Calculated properties

compound & system & method & remark & core-level Zn 2p3/2 binding-energy shift (relative to the substrate's own line) [eV] & initial-state part of the Zn 2p3/2 shift (relative to the substrate's own line) [eV] \\
\hline
hydroxylated wurtzite ZnO(0001) (5.6 bridging OH/nm²) & surface Zn atom (bonded to 4 O; 1.3 Å below the adsorbate-free surface's top heavy atom; one of 4 alike) beside reacted GaEt3 (split into C4H10Ga (on O) and C2H5 (on Zn)), coverage 0.92 per nm² & r²SCAN ΔSCF on r²SCAN+rVV10 geometries & its lab check passed, but had no case like this; the slab has an unscreened polarization field; the slab's own field lowers the top's lines by roughly 0.2 eV against the substrate's; other products may be lower & 0.44 & 0.26 \\